Simulation summary

When Mg on Si's site at the Si core of the basal 90° Shockley partial in SiC (P63mc) (4H polytype, Burgers vector 1/3⟨1-100⟩, line along ⟨11-20⟩, glide plane (0001), core structure: glide set, with the single-period reconstruction, one defect per 12.3 Å of line) is calculated with DFT-r2SCAN, the nearest-neighbor distance of Mg in bulk, q = -2 is 2.08 angstrom and the net charge on the magnesium atom from Löwdin population analysis, for the bulk defect with total charge -2 is 1.58 e.